First-principles data

## pyrochlore Y<sub>2</sub>Ge<sub>2</sub>O<sub>7</sub> (Fd-3m, cubic)
HSE06 hybrid DFT results
magnetization M: 0.00 μ_B/atom

## Pa<sub>2</sub>PbC (P6<sub>3</sub>/mmc, hexagonal)
r2SCAN meta-GGA results
magnetization M: 0.00 μ_B/atom

## MgSb<sub>2</sub> (I4<sub>1</sub>22, tetragonal)
r2SCAN+rVV10 results
magnetization M: 0.00 μ_B/atom

## Ti<sub>3</sub>SnPo<sub>4</sub>O<sub>16</sub> (C2, monoclinic)
r2SCANh results
magnetization M: 0.00 μ_B/atom